{"formula": "monoclinic HfO₂", "case": "nearest-neighbor Sn_{Hf}–W_{Hf} pair, charge 0, spin 1, about C1 symmetry, nucleus: Hf with 7 O at 2.04 to 2.25 Å, 3.41 Å from the atom with the most spin", "xc": "HSE06", "remark": "hardly checked against measurements for such a metal; the isotropic part lacks core polarization", "¹⁷⁷Hf Fermi contact hyperfine interaction [MHz]": 5.84, "¹⁷⁷Hf dipolar HFC A_dip (A∥ = A_iso + 2A_dip) [MHz]": 0.21}